{"compound": "hexagonal MoTe₂", "system": "Rh(Mo) defect", "method": "r²SCAN+rVV10", "r_min(Rh–Te), charge state q = -1 [angstrom]": 2.64, "displacement of Rh from the lattice site in charge state -1 [angstrom]": 0.24}